DFT results

formula & symmetry & system & theory & result \\
\hline
Ga4AlPAs4 & Imm2 & - & GFN1-xTB (tight binding) & volume per atom 23.2 Å^3/atom \\
Mo3WS8 & Imm2 & Sb substituting for Mo (site 2 of 2), 1 in 6 & rVV10 & lattice parameter along the a axis 3.301 Å; lattice parameter b 24.54 Å; unit-cell edge length c 5.720 Å; average distance from the impurity site to the 6 nearest atoms 2.574 Å; change in average atomic volume 4.070 % \\